Simulation summary

* alpha-Al2O3 (R-3c), substitutional vanadium on the Al site, charge +1, spin 1/2, about C1 symmetry, nucleus: O with 3 Al at 1.87 to 2.00 Å and 1 V at 1.91 Å, 1.91 Å from the atom with the most spin: HSE06 isotropic ¹⁷O hyperfine constant A_iso 1.47 MHz, ¹⁷O anisotropic hfi parameter (A∥ − a)/2 -6.09 MHz, CQ(¹⁷O) 2.96 MHz, EFG asymmetry parameter η 0.65, atomic spin population (Voronoi partitioning) 0.027 electrons, PAW-sphere p spin population of the atom 0.012 electrons
* the aqueous cleavage of the Si-C bond of Si(OH)2-CH2 in the ring Si(OH)2CH2(SiH2CH2) (a cluster model of SiC or SiCO) by HF, 3 further explicit waters, etchant at 1 mol/L, an alternative to the lowest path found, dissociative path: ωB97M-V/SMD//B3LYP-D4 (remark: this method missed its lab check; rough, as a constrained structure stands in for a saddle) ΔG‡ at 25 °C (maximum rise in G from the reactants or any prior minimum) 117.5 kJ mol⁻¹
* rutile (TiO2), O vacancy, total magnetic moment 1 μB for q = +1 and 2 μB for q = 0: HISS (remark: depends on the cell's size; such values missed their lab check) structural relaxation energy of the q = +1 state from the atomic positions of the q = 0 state 1.12 eV, Huang–Rhys factor for lattice relaxation after the charge-state change 0 → +1, evaluated in charge state +1 16, 1D effective phonon energy ħΩ, charge +1, +1/0 CCD 63 meV, 1D effective phonon energy ħΩ, charge 0, +1/0 CCD 59 meV
* amorphous gallium-zinc oxide (1:5 Ga:Zn), O atom (neighbours Zn at 1.92 Å (which has 4 O), Zn at 1.96 Å (4 O), Zn at 1.96 Å (4 O), Zn at 2.00 Å (4 O)), pristine, quenched model 7, 1 eV broadening, energies calibrated against the measured ZnO peak: r2SCAN with half a core hole (remark: such values missed their lab check; a learned potential made the glass) photon energy at which the O K-edge absorption cross section first reaches 0.25 Mb 531.86 eV, O K-edge XAS intensity-weighted average energy (IWAE, 528–548 eV) 539.10 eV, O K-edge NEXAFS peak position (1st of 4) 535.0 eV, O K-edge XAS peak position (peak 2 of 4) 537.9 eV, energy of the 3rd of 4 absorption maxima at the oxygen K edge 542.2 eV, energy of the 4th of 4 peaks in the oxygen K-edge X-ray absorption spectrum 544.5 eV
* TiN(001)–amorphous Ta2O5–TiN(001) junction with O added at an areal density of 5.2 nm⁻², O vacancy (1.9 Å into the amorphous Ta2O5 from the electrode's outer plane; nearest its centre are O at 1.8 Å, Ti at 2.2 Å and Ta at 2.4 Å) in a stack: PBEsol on r2SCAN geometries (remark: atoms' shifts narrowly missed their lab check; one small model of the interface; a lower structure may be missing) initial-state O 1s binding energy shift due to the defect, for a single atom 3.5 Å from the defect centre 0.04 eV, initial-state N 1s binding energy shift due to the defect, for a single atom 3.5 Å from the defect centre 0.17 eV, initial-state Ta 4f binding energy shift due to the defect, for a single atom 3.6 Å from the defect centre 0.28 eV, initial-state O 1s binding energy shift due to the defect, for a single atom 3.7 Å from the defect centre 0.02 eV, initial-state Ti 2p binding energy shift due to the defect, for a single atom 3.8 Å from the defect centre 0.26 eV
* gaseous ZrCl(OMe)2, name: chlorodimethoxozirconium: binary-encounter-Bethe (BEB) theory on G0W0 levels//ωB97X-D3(BJ) (remark: not checked against measurements) total electron-impact ionization cross section at 8 eV 0.237 Å², total electron-impact ionization cross section at 10 eV 0.594 Å², total electron-impact ionization cross section at 12 eV 1.30 Å², total electron-impact ionization cross section at 15 eV 3.45 Å², total electron-impact ionization cross section at 20 eV 7.33 Å², total electron-impact ionization cross section at 30 eV 12.7 Å²
* the reaction RhCp(CO)2(g) + 1/2 CH3OH(g) → Rh(s) + CpH(g) + 1/2 HCHO(g) + 2 CO(g): ωB97M-V with measured sublimation enthalpies (remark: this method missed its lab check) ΔHr at 298 K 0.76 eV
* the gas-phase protolysis Cu(acac)2 + CH3CH(CH3)OH → Cu(CH3CH(CH3)O)(acac) + Hacac, Hacac: acetylacetone (enol), acac: acetylacetonate: PW6B95-D3(BJ)//ωB97X-D3(BJ) (remark: the same calculation in ωB97M-V missed its lab check on transition metals' reaction enthalpies) reaction enthalpy ΔHr (298 K) 96.0 kJ mol⁻¹
* Si, substitutional Se dopant paired with a substitutional B dopant, charge 0, spin 1/2, about Cs symmetry, nucleus: Si with 4 Si at 2.36 Å, 5.85 Å from the atom with the most spin, mean of 4 alike: DD-PBE0 on HSE06 geometries (remark: probably depends on the cell's size; the isotropic part lacks core polarization) isotropic ²⁹Si hyperfine parameter A_iso -14.6 MHz, anisotropic ²⁹Si hyperfine constant b (A∥ = a + 2b) -0.39 MHz
* polar orthorhombic (Pca21) ZrO2 with S on 1.56% of the anion sites, stress-free, Zr32O63S cell, single domain, axis 1 the long one and 3 along the polarization as counted from fluorite: r2SCAN+rVV10 (remark: not checked against measurements) d33 piezoelectric coefficient -3.0 pm/V, d31 piezoelectric coefficient -2.3 pm/V, d32 piezoelectric coefficient -3.2 pm/V, d15 piezoelectric coefficient -2.9 pm/V, d24 piezoelectric coefficient 8.8 pm/V, effective piezoelectric coefficient d33,f of a clamped film along c -4.83 pm/V
* substitutional Br at the Ti site 3.1 Å below the Si/Ti-terminated TiSi(210) surface, axes b < c < a, Br relaxes off the site: BEEF-vdW on rescaled rev-vdW-DF2 geometries (remark: the same calculation in rev-vdW-DF2 missed its lab check on pure metals) E_f(Br_Ti) vs. HBr(g) − 0.5 H2(g) and solid Ti 5.02 eV, E_seg (vs. equivalent site 5.1 Å deep, negative when this site is preferred) -1.10 eV
* the reaction NiCp(NO)* → Ni(Cp)* + NO* on Ni/Si-terminated NiSi(111) precovered with 5.2 CH3 per nm², 1.16 nm² cell: RPBE//rev-vdW-DF2 (remark: the layer rearranges into a higher form than its reference, and a lower one may exist; an adsorbed state may be short-lived; the reactant is unbound in this method, so this means little) energy barrier for the surface reaction from the adsorbed initial state 0.27 eV